PBEsol (partly with r2SCAN force constants) + T-matrix and Boltzmann transport predicts that interstitial H in 4H-SiC (P63mc) (4H polytype, charge -1, no free-carrier scattering, averaged over directions) (remark: the same calculation in r2SCAN missed its lab check on dopants that give free carriers; the defect's scattering is probably a little low) has a threshold defect concentration (lowering the lattice thermal conductivity at 300 K by 10%) of 1.3e+19 cm⁻³ and a threshold defect concentration (lowering the lattice thermal conductivity at 300 K by 50%) of 2.5e+20 cm⁻³.